When intermetallic Ti2Cu3 (space group #12) is calculated with DFT-r2SCAN, the ρ_calc is 6.970 g/cm^3, the mean nearest-neighbour (NN) spacing is 2.575 angstrom, the a is 8.858 angstrom, the b lattice parameter is 2.952 angstrom, the unit-cell parameter c is 6.480 angstrom and the interaxial angle β in the conventional cell is 126.3 degrees.
When MoP (space group Pnma) is calculated with DFT-PBEsol, the ρ_calc is 7.444 g/cm^3, the mean nearest-neighbour (NN) spacing is 2.448 angstrom, the a is 5.658 angstrom, the b lattice parameter is 3.199 angstrom, the unit-cell parameter c is 6.257 angstrom and the average of the 6 shortest interatomic distances from the Mo site is 2.485 angstrom. As measured, MoP (P-6m2) has a density of 7.34 g/cm³.
We ran DFT-r2SCAN on Ba2I2O2Zn (space group #12) (remark: doubtful: two programs disagree under PBEsol) and found that its ρ_calc is 5.299 g/cm^3, its mean nearest-neighbour (NN) spacing is 2.511 angstrom and its unit-cell parameter c is 8.718 angstrom.
When scandium hafnium nitride (Sc2HfN3) (space group #71) is calculated with DFT-r2SCAN, the ρ_calc is 7.533 g/cm^3, the mean nearest-neighbour (NN) spacing is 2.238 angstrom, the a is 3.187 angstrom, the b lattice parameter is 4.491 angstrom, the unit-cell parameter c is 9.563 angstrom and the average of the 6 shortest interatomic distances from the Hf site is 2.235 angstrom.
We ran DFT-r2SCAN on yttrium gallium silicide (YGa2Si2) (space group #164) and found that its ρ_calc is 4.707 g/cm^3, its mean nearest-neighbour (NN) spacing is 2.592 angstrom, its a is 4.260 angstrom, its unit-cell parameter c is 6.387 angstrom and its average of the 12 shortest interatomic distances from the Y site is 3.143 angstrom.
When AsC2In3Zr6 (space group #8) is calculated with DFT-r2SCAN, the ρ_calc is 6.909 g/cm^3, the mean nearest-neighbour (NN) spacing is 2.538 angstrom, the a is 6.028 angstrom, the b lattice parameter is 10.45 angstrom, the unit-cell parameter c is 7.826 angstrom and the interaxial angle β in the conventional cell is 104.9 degrees.
When CuGaHg2SSe3 (space group #8) is calculated with DFT-r2SCAN, the ρ_calc is 6.788 g/cm^3, the mean nearest-neighbour (NN) spacing is 2.420 angstrom, the a is 8.110 angstrom, the b lattice parameter is 8.170 angstrom, the unit-cell parameter c is 7.175 angstrom and the interaxial angle β in the conventional cell is 124.2 degrees.
We ran DFT-r2SCAN on hafnium tungsten boride (Hf2WB2) (space group #127) and found that its ρ_calc is 14.01 g/cm^3, its mean nearest-neighbour (NN) spacing is 2.272 angstrom, its a is 6.283 angstrom, its unit-cell parameter c is 3.378 angstrom and its average of the 6 shortest interatomic distances from the Hf site is 2.526 angstrom.